{"formula": "SrLa2GeTe2", "sg": "P-3m1, trigonal", "xc": "r²SCAN+rVV10", "D_calc [g/cm3]": 5.65, "formation energy ΔEcp relative to the most competing phases [meV atom⁻¹]": 15, "cohesion energy [eV per atom]": 4.91}
{"formula": "Li2MgHf2N4", "sg": "R-3m", "xc": "r²SCAN", "D_calc [g/cm3]": 7.95, "formation energy ΔEcp relative to the most competing phases [meV atom⁻¹]": 9, "cohesion energy [eV per atom]": 5.57}
{"formula": "YSc15SnSi15O56", "sg": "P1, triclinic", "xc": "r²SCAN", "D_calc [g/cm3]": 4.43, "formation energy ΔEcp relative to the most competing phases [meV atom⁻¹]": 84, "cohesion energy [eV per atom]": 6.69}
{"formula": "YMg5Si", "sg": "P4/nmm", "xc": "r²SCAN", "D_calc [g/cm3]": 2.56, "formation energy ΔEcp relative to the most competing phases [meV atom⁻¹]": 54, "cohesion energy [eV per atom]": 2.70, "density of states at the Fermi level [per eV per atom]": 0.38}